Zr₄LiO₄N₂ (0 0 1) [P2/m], slab: large by RPBE -> ΔE_H (RPBE) 0.37 eV
Al₄SrK₂Si₄ (0 0 1) [I4/mmm] by RPBE -> ΔE_H (RPBE) 0.55 eV